DFT results

Ba3Ti2O7 [Fmm2]; an optimally tuned hybrid with spin-orbit coupling; calculated Eg: 4.37 eV
NaCu7In8S16 [I-4]; r2SCANh; calculated Eg: 1.17 eV
Rh7Pt5 [C2/m]; r²SCAN; calculated Eg: 0.00 eV
MgZnSnO4 [P4122]; r2SCAN+rVV10; calculated Eg: 2.90 eV